With r2SCAN, we obtain for La₃CoInS₇ (P6₃, #173) a distance to the next valence band of its spin of 0.02 eV.
With r2SCAN, we obtain for Rh5PdSn3 (P63/mcm) a calculated band gap with spin-orbit coupling of 0.00 eV.
With r2SCAN+U, we obtain for K₃NaPu₂O₉ (P3̄m1, #164) a magnetic moment of 0.00 μB per atom.
With r2SCAN, we obtain for ScPdAl₃ (Pnma, #62) a shear modulus of 46.9 GPa, a Young's modulus of 122 GPa, a Poisson ratio of 0.30, a density of 4.39 g/cm³, a hydrostatic bulk modulus of 104 GPa and a universal anisotropy index of 0.40.